Hf4Pd (I4/mmm), (110) face, 4.5 Å film
functional: BLYP
electron work function: 3.01 eV

V4Pd (Fmmm), (010) face, 8.5 Å film
functional: HSE06
electron work function: 4.80 eV

LaPd2Sn2 (C2/m), (010) face, 6.8 Å film
functional: PBEsol
electron work function: 4.07 eV

Ag5Sn (C2/m), (100) surface, 9.5 Å film
functional: mBEEF
electron work function: 4.52 eV

CaSc4Zn5 (P4/mmm), (110) face, 9.5 Å film
functional: HSE06
electron work function: 3.70 eV

Ir8In (I4/mmm), (110) face, 11.6 Å film
functional: LDA
electron work function: 5.50 eV

BaRu2O8 (C2/m), (110) face, 14.1 Å film
functional: LDA
electron work function: 5.68 eV

Pd4Cu5 (I4/mmm), (110) face, 5.7 Å film
functional: BEEF-vdW
electron work function: 4.89 eV